DFT results

amorphous phase of In-Ga-Zn-O with 1:3:2 cation stoichiometry, O atom (bonded to 1 In and 2 Ga; 3.30 Å from the defect) at an O vacancy (charge +2; the missing O was bonded to 1 In, 1 Ga and 1 Zn; nearest metals In at 2.4 Å, Zn at 2.4 Å, Ga at 3.2 Å, Ga at 3.3 Å and In at 3.4 Å) by DFT-r2SCAN (remark: such values missed their lab check; a learned potential made the glass; includes a lasting rearrangement of the glass) => ¹⁷O QCC (C_Q) 5.87 MHz, quadrupole asymmetry parameter η 0.17
amorphous phase of In-Ga-Zn-O with 3:1:1 cation stoichiometry, O atom (bonded to 3 In and 1 Zn; 3.24 Å from the defect) at an O vacancy holding one H (charge +1; as H on metal; the missing O was bonded to 1 In and 3 Zn; nearest metals Zn at 2.0 Å, Zn at 2.1 Å, Zn at 2.4 Å, In at 2.5 Å and In at 3.0 Å) by HSE06 on r²SCAN geometries (remark: such values missed their lab check; a learned potential made the glass) => ¹⁷O QCC (C_Q) -2.23 MHz
amorphous phase of In-Ga-Zn-O with 1:1:2 cation stoichiometry, O atom (bonded to 1 In and 2 Ga at 1.81 to 2.13 Å), quenched sample no. 2, free of defects by LAK on r²SCAN geometries (remark: such values missed their lab check; a learned potential made the glass) => ¹⁷O QCC (C_Q) 5.76 MHz
low-density amorphous InGaZnO4 (5.53 g/cm³), O atom (bonded to 1 In, 1 Ga and 1 Zn; 2.49 Å from the defect) at an O vacancy holding two H (charge 0; as two H on metals; the missing O was bonded to 1 Ga and 2 Zn; nearest metals Zn at 1.7 Å, Ga at 2.2 Å, Zn at 2.6 Å, Zn at 3.3 Å and Ga at 3.7 Å) by LAK on r²SCAN geometries (remark: such values missed their lab check; a learned potential made the glass; includes a lasting rearrangement of the glass) => ¹⁷O QCC (C_Q) 5.33 MHz